Within ωB97M-V//ωB97X-D3(BJ), gaseous Ni(dmamp) (name: (1-dimethylamino-2-methyl-2-propoxo)nickel) (remark: a ground state's spin is unsure) is found to have a Ni 4s share of the extra electron's orbital in the relaxed anion of 55 %, a share of the extra electron's orbital in the relaxed anion that lies outside the free atoms' occupied shells of 33 % and a root-mean-square radius of the extra electron's orbital in the relaxed anion of 2.6 Å.